Calculated properties

Q: What does GGA-PBE give for GdMg2 (P6/mmm)?
A: The heat of formation is -0.08 eV/atom.

Q: What does r2SCAN+U give for spinel LiCrGeO4 (Imma)?
A: The heat of formation is -2.24 eV/atom.

Q: What does r2SCAN+rVV10 give for Cu2Hg3S2Cl6 (P-1)?
A: The heat of formation is -0.62 eV/atom.

Q: What does r2SCAN+U give for SrV2(P2O7)2 (P-1)?
A: The heat of formation is -2.71 eV/atom.

Q: What does r2SCAN+rVV10 give for NdP3O9·3H2O (P-6)?
A: The heat of formation is -2.06 eV/atom.

Q: What does GGA-PBE give for Li2Sm2CS2 (R-3m)?
A: The heat of formation is -1.24 eV/atom.

Task: estimate the GGA-PBE result for MgPd2Ga (Fm-3m).
Answer: heat of formation -0.70 eV/atom

Q: What does r2SCAN meta-GGA give for Pu2RuSi3 (Fmmm)?
A: The heat of formation is -0.62 eV/atom.

Q: What does r2SCAN+U give for Fe3Br5F2 (P2/m)?
A: The heat of formation is -1.26 eV/atom.

Task: estimate the r2SCAN meta-GGA result for RbKNa4P2 (P4/mmm).
Answer: heat of formation -0.39 eV/atom

Task: estimate the r2SCAN meta-GGA result for Li8Fe3N6 (C2/c).
Answer: heat of formation -0.50 eV/atom

Q: What does r2SCAN meta-GGA give for alpha-Gd2S3?
A: The heat of formation is -2.36 eV/atom.

Q: What does r2SCAN+rVV10 give for MgFe2Se4 (I-4)?
A: The heat of formation is -0.61 eV/atom.

Task: estimate the r2SCAN+D4 result for LuO(OH) (P21/m).
Answer: heat of formation -2.88 eV/atom

Q: What does r2SCAN meta-GGA give for CoCrGe2O6(OH)2 (P1)?
A: The heat of formation is -1.64 eV/atom.

Q: What does r2SCAN+U give for Mn2FeF6 (P-1)?
A: The heat of formation is -2.77 eV/atom.